Calculated properties

crystal	symmetry	case	functional	remark	result
anatase (TiO$_{2}$)	-	interstitial Cr diffusion, path: the lowest for long-range travel, charge +3	HSE06 hybrid DFT	a rival form or path lies close; not checked against measurements	volume of migration, defined as +∂E$_{m}$/∂p -1.1 Å3
gaseous Ir(Me-amd)(SiH2Cl)Cl(CO)	-	Me-amd: N,N'-dimethylacetamidinate	ωB97X-D3(BJ)	-	μ 6.76 D
bare W(110)	-	N atom (in C2H5N; bonded to 2 C, and to 2 W of the surface) of the adsorbed product of the step NMe2* → MeN=CH2* + H* (earlier: NMe2 is adsorbed alone), coverage 0.88 per nm²	RPBE ΔSCF on r²SCAN+rVV10 geometries	its lab check passed, but had no case like this; the product may have lower forms	N 1s BE (vs. E$_{F}$, one-point calibration to experiment) 398.66 eV
Ru$_{36}$Al$_{54}$C$_{10}$ as a non-crystalline solid	-	liquid-quenched	DFT (PBEsol)	some light atoms bonded to each other; not fully relaxed; a learned potential made the glass	typical nearest-neighbour C–C separation 3.18 Å; typical nearest-neighbour distance from C to Ru 1.98 Å; typical nearest-neighbour distance from C to Al 2.12 Å; typical nearest-neighbour Ru–Ru separation 2.83 Å; typical nearest-neighbour distance from Ru to Al 2.47 Å; typical nearest-neighbour Al–Al separation 2.64 Å
monoclinic HfO$_{2}$	-	Al dopant on a Hf site paired with an Al dopant on a Hf site ($\mathrm{Al_{Hf}}$–$\mathrm{Al_{Hf}}$), spin state with total moment 1 μB for defect charge +1 and 0 μB for defect charge 0	HISS	the same atoms are lower as another defect; the host also self-traps holes; such values missed their lab check	E$_{abs}$ for hole photoemission to the valence band from q = +1 (vertical) 3.03 eV
OsAl	Pm$\bar{3}$m, no. 221	Fe solute, chemical potentials bounded by the elemental phases or spontaneous vacancy formation, competing compounds not considered	PBEsol on r²SCAN geometries	the same calculation in r2SCAN missed its lab check; this route is in doubt	activation energy for Os-vacancy-mediated diffusion at equilibrium under Os-rich conditions, referenced to the most stable site 4.24 eV; equilibrium activation energy for diffusion by the Os vacancy mechanism, relative to its most stable site (Al-rich limit) 3.47 eV
calcium and titanium co-doped AlN, hexagonal BN-like polymorph with planarity enforced, 16.7% and 16.7% of cation sites respectively	-	epitaxially strained to the (0001) plane of the wurtzite phase at -2% biaxial strain, single Al$_{32}$Ca$_{8}$Ti$_{8}$N$_{48}$ SQS	DFT-LDA	not checked against measurements	a lattice parameter 3.164 Å; unit-cell parameter c 4.535 Å
V_O+Cl near the SiO$_{2}$/Si$_{0.75}$Ge$_{0.25}$(001) interface, with the Si$_{0.75}$Ge$_{0.25}$ strained to Si	-	0.3 Å from interface 1 on the Si$_{0.75}$Ge$_{0.25}$ side	HISS	one site in one model; not checked against measurements	binding energy of Cl relative to a free Cl atom (positive if bound), charge state 0 before and after binding 2.23 eV; binding energy relative to an isolated Cl atom (positive if bound) with the Fermi level at the valence band maximum of Si$_{0.75}$Ge$_{0.25}$ 3.36 eV; Cl binding energy relative to the gas-phase atom (positive when bound, E$_{F}$ midway between the VBM and CBM of Si$_{0.75}$Ge$_{0.25}$) 2.77 eV; energy released on binding a free Cl atom with the Fermi level at the bottom of the Si$_{0.75}$Ge$_{0.25}$ conduction band 2.26 eV
Mo	Im$\bar{3}$m, no. 229	(100) cleavage with Cd replacing Mo atoms at the fracture plane, 2.52 Cd atoms/nm² (1 per 4 primitive surface cells), charge-neutral supercell, cleaved between atomic layers 1.58 Å apart	r2SCAN meta-GGA	r2SCAN probably overstates the clean faces' magnetism	rigid separation energy in the large-separation limit 6.368 J m-2
reaction H$_{2}$O* + I* → HI* + OH* on Sc/Si-terminated ScSi(010) (axes c < a < b)	-	-	r²SCAN+rVV10//rev-vdW-DF2	the same calculation in rev-vdW-DF2 missed its lab check	transition-state energy relative to the separately adsorbed reactants 1.24 eV
clean Si$_{0.5}$Ge$_{0.5}$(100)-p(2×2) surface with buckled dimers	-	one impact of a neutral 50 eV Ar atom, incident at 55° from the normal, on a line that passes 0.66 Å from Si 3.0 Å below the top and 1.91 Å from Si 1.8 Å below the top, slab at 0 K, depths below the host's highest atom, negative above it	r²SCAN molecular dynamics	one trajectory, not a mean	substrate kinetic energy E$_{k}$ at 26.1 fs 0.05 eV; substrate kinetic energy E$_{k}$ at 30.3 fs 0.10 eV; substrate kinetic energy E$_{k}$ at 48.3 fs 4.28 eV; substrate kinetic energy E$_{k}$ at 66.1 fs 17.24 eV; substrate kinetic energy E$_{k}$ at 116.9 fs 22.91 eV; substrate kinetic energy E$_{k}$ at 176.5 fs 14.87 eV
Ru	P6$_{3}$/mmc, no. 194	periodically ordered alloy containing 1 Hf_Ru per 16 Ru lattice sites, P$\bar{6}$m2 Ru$_{15}$Hf cell, zero net charge, [0001] tensile loading, transverse and shear stresses relaxed	r2SCAN meta-GGA	run without spin, though a magnetic state lies lower at the highest stress	ε$_{trans}$ along [2$\bar{1}$$\bar{1}$0] at ε$_{axial}$ = +15% -2.8 %
thermal-mode ALD of Ti$_{5}$Si$_{3}$, step 1 TiF$_{4}$, step 2 SiH$_{2}$I$_{2}$, on the Ti$_{5}$Si$_{3}$(0001) growth surface with both Si and Ti in the terminating layer	-	doses: 10 Pa for 2 s then 100 Pa for 10 s, with 5 s purges	a mean-field microkinetic model on rev-vdW-DF2 (worse than guessing on published processes)	this model missed its lab check; some by-products' volatility is assumed; by-products leave only because the model's crowding weakens their binding; self-limited growth, off the film's composition; the amount may depend on the film's assumed reach	net number of Si atoms deposited per unit area per cycle at 400 °C 16 atoms/nm²; net number of Ti atoms deposited per unit area per cycle at 400 °C 8.0 atoms/nm²
gas-phase conversion of WOF$_{4}$ to WO(SiCl$_{3}$)F$_{3}$ via silylation by SiHCl$_{3}$ with release of HF	-	-	transition-state theory with Eckart tunneling on CCSD(T)//ωB97X-D3(BJ) (ωB97X-V for some structures)	not checked against measurements; its basis overbinds saddles with such heavy atoms, so the barrier is probably too low	log10 of the high-pressure-limit rate constant (cm³ molecule⁻¹ s⁻¹) at 100 °C -43.6; log10 of the high-pressure-limit rate constant (cm³ molecule⁻¹ s⁻¹) at 200 °C -37.5; log10 of the high-pressure-limit rate constant (cm³ molecule⁻¹ s⁻¹) at 300 °C -33.5; log10 of the high-pressure-limit rate constant (cm³ molecule⁻¹ s⁻¹) at 400 °C -30.7
interstitial hydrogen close to the interface of a-HfO$_{2}$ on 1L MoS$_{2}$	-	depth 0.4 Å in 1L-MoS$_{2}$ (from interface 2), 1 O neighbours at q = +1, 1 Hf neighbours at q = -1	HSE06+D3(BJ)	one site in one model	total spin magnetic moment (q = -1) 0.00 μB; distance from the H atom to its nearest bonded neighbor, Hf, in the -1 charge state 1.926 Å; IAO charge of the H atom, charge state -1 -0.36 e
gaseous Hf(iPr)(NMe2)3⁻	-	doublet, anion of: tris(dimethylamido)(isopropyl)hafnium	ωB97X-D3(BJ)	the ion is at best metastable	centre-to-ligand Hf–C distance 2.302 Å; centre-to-ligand Hf–N distance 2.112 Å; smallest angle between Hf–C and Hf–N bonds at the same Hf atom 95 °; largest angle subtended at Hf by C and N 121 °; smallest N–Hf–N bond angle 97 °; widest N–Hf–N angle 145 °